First-principles data

Ca23PbGe4O32 [Cmmm, No. 65] by HSE06 hybrid DFT → ΔEf -2.7 eV per atom
LiAu3Ga [P21/m, No. 11] by r2SCAN meta-GGA → ΔEf -0.3 eV per atom
Ca3PtV12O32 [P1] by HSE06 hybrid DFT → ΔEf -2.5 eV per atom
ScNbN2 [P63/mmc, No. 194] by r2SCAN meta-GGA → ΔEf -1.9 eV per atom
dolomite-type BaSn(BO3)2 by r2SCAN meta-GGA → ΔEf -2.6 eV per atom
Sc5C2N2 [R-3m, No. 166], spin-paired calculation by r2SCAN meta-GGA → ΔEf -1.2 eV per atom
Mg2ZnSe2S [Cmc21, No. 36] by r2SCAN+rVV10 → ΔEf -1.3 eV per atom
Ag2AlBS4 [I-4, No. 82] by B3LYP → ΔEf -0.7 eV per atom
Pb2HgO2F2 [C2/m, No. 12] by HSE06+D3 → ΔEf -1.4 eV per atom
Hf24Mo8C32N [Cm], no spin by r2SCAN meta-GGA → ΔEf -0.8 eV per atom
FeCoSi [Pnma] by r2SCAN meta-GGA → ΔEf -0.3 eV per atom
Sr2CuInO3S [P4/nmm, No. 129] by r2SCAN meta-GGA → ΔEf -2.1 eV per atom